Simulation summary

In$_{3}$PAs$_{2}$(110) (C222$_{1}$), thickness t = 11.4 Å | DFT (PBEsol) | mean distance to the nearest neighbour 2.589 Å | distance between the film's outermost nuclei 10.19 Å | shortest distance between two atoms 2.524 Å
VPtNi (C2/c), (001) surface, 6.4 Å film | DFT (PBEsol) | mean distance to the nearest neighbour 2.504 Å | distance between the film's outermost nuclei 4.306 Å | shortest distance between two atoms 2.478 Å
intermetallic Cu$_{2}$GaBi(11$\bar{2}$0) (P$\bar{6}$m2), thickness t = 8.1 Å | DFT (PBEsol) | mean distance to the nearest neighbour 2.544 Å | distance between the film's outermost nuclei 7.492 Å | shortest distance between two atoms 2.412 Å
TiSi (Cmmm), (010) surface, 12.3 Å film | DFT (PBEsol) | mean distance to the nearest neighbour 2.622 Å | distance between the film's outermost nuclei 10.43 Å | shortest distance between two atoms 2.621 Å
chalcopyrite InLiTe$_{2}$(110), thickness t = 13.8 Å | DFT (PBE) | mean distance to the nearest neighbour 2.762 Å | distance between the film's outermost nuclei 12.26 Å | shortest distance between two atoms 2.674 Å
Sb$_{4}$S$_{3}$Te$_{3}$(010) (C2/m), thickness t = 4.1 Å | DFT (PBE) | mean distance to the nearest neighbour 2.571 Å | distance between the film's outermost nuclei 4.552 Å | shortest distance between two atoms 2.434 Å
magnesium hafnium oxide (MgHfO$_{3}$) (R3c) | r2SCAN meta-GGA (remark: doubtful) | mean distance to the nearest neighbour 2.028 Å
BaZn2As2, (101) film, about 12 Å thick (on the ordered crystal's own axes), with Bi for the outermost As | DFT (PBEsol) | mean distance to the nearest neighbour 2.695 Å | height between the outermost atoms 11.65 Å | distance from a replaced site to the nearest atom of the rest of the film 2.635 Å
Hg$_{2}$SSe(010) (Cm), thickness t = 4.3 Å | DFT (PBEsol) | mean distance to the nearest neighbour 2.478 Å | distance between the film's outermost nuclei 2.909 Å | shortest distance between two atoms 2.434 Å
WGeSi(100) (I4mm), thickness t = 4.9 Å | DFT (PBEsol) | mean distance to the nearest neighbour 2.512 Å | distance between the film's outermost nuclei 3.556 Å | shortest distance between two atoms 2.419 Å
NbSiAs(100) (P4/nmm), thickness t = 10.4 Å | DFT (PBEsol) | mean distance to the nearest neighbour 2.564 Å | distance between the film's outermost nuclei 8.692 Å | shortest distance between two atoms 2.431 Å
Ga$_{2}$In$_{2}$SSe$_{3}$ (Cm), 2D sheet, layer number N = 1 | PBE+D3(BJ) | mean distance to the nearest neighbour 2.482 Å | height between the outermost atoms 5.205 Å | lattice constant a 3.831 Å | lattice constant b 6.673 Å
Zr$_{2}$SiGe(100) (Pmn2$_{1}$), thickness t = 7.6 Å | DFT (PBEsol) | mean distance to the nearest neighbour 2.582 Å | distance between the film's outermost nuclei 5.957 Å | shortest distance between two atoms 2.467 Å
AlCuNCl(11$\bar{2}$0) (P3m1), thickness t = 8.1 Å | DFT (PBE) | mean distance to the nearest neighbour 1.983 Å | distance between the film's outermost nuclei 8.091 Å | shortest distance between two atoms 1.774 Å
titanium selenide (TiSe) (P6$_{3}$/mmc), (10$\bar{1}$0)-oriented surface, thickness t = 8.7 Å | DFT (PBEsol) | mean distance to the nearest neighbour 2.483 Å | distance between the film's outermost nuclei 7.786 Å | shortest distance between two atoms 2.415 Å
wurtzite BN(11$\bar{2}$0), thickness t = 3.8 Å | DFT (PBE) | mean distance to the nearest neighbour 1.461 Å | distance between the film's outermost nuclei 2.531 Å | shortest distance between two atoms 1.417 Å
nickel germanide (NiGe), slab cut parallel to the (001) plane, approx. thickness 9 Å, Al instead of the outermost Ge | DFT (PBEsol) | mean distance to the nearest neighbour 2.319 Å | height between the outermost atoms 7.061 Å | distance from a replaced site to the nearest atom of the rest of the film 2.313 Å
rock salt GeTe(100), thickness t = 12.0 Å | DFT (PBEsol) | mean distance to the nearest neighbour 2.748 Å | distance between the film's outermost nuclei 8.989 Å | shortest distance between two atoms 2.732 Å
anti-Ruddlesden-Popper Sr$_{4}$Sb$_{2}$O(100), thickness t = 12.3 Å | DFT (PBEsol) | mean distance to the nearest neighbour 2.813 Å | distance between the film's outermost nuclei 10.37 Å | shortest distance between two atoms 2.408 Å
Zn, (0001) film, about 7 Å thick, with Ga for the outermost Zn | DFT (PBEsol) | mean distance to the nearest neighbour 2.612 Å | height between the outermost atoms 4.922 Å | distance from a replaced site to the nearest atom of the rest of the film 2.886 Å
Ti3CN2 (I4/mmm), (001) surface, 6.4 Å film | r2SCAN meta-GGA | mean distance to the nearest neighbour 2.082 Å | distance between the film's outermost nuclei 4.384 Å | shortest distance between two atoms 2.029 Å
Y2Sc2InN5 (I4mm), (110) surface, 4.7 Å film | DFT (PBEsol) | mean distance to the nearest neighbour 2.189 Å | distance between the film's outermost nuclei 2.435 Å | shortest distance between two atoms 2.045 Å
intermetallic AlCu, slab cut parallel to the (11$\bar{2}$0) plane, t$_{film}$ ≈ 8 Å, surface ∥ parent {110}_cubic, outermost Cu → Pt | DFT (PBEsol) | mean distance to the nearest neighbour 2.528 Å | height between the outermost atoms 7.170 Å | distance from a replaced site to the nearest atom of the rest of the film 2.451 Å
titanium niobium carbide (TiNbC$_{2}$) (R$\bar{3}$m), (10$\bar{1}$0)-oriented surface, thickness t = 3.6 Å | DFT (PBEsol) | mean distance to the nearest neighbour 2.045 Å | distance between the film's outermost nuclei 2.277 Å | shortest distance between two atoms 2.030 Å